Computed values

Sb6WO12 (No. 148) / r2SCAN / heat of formation: -1.63 eV per atom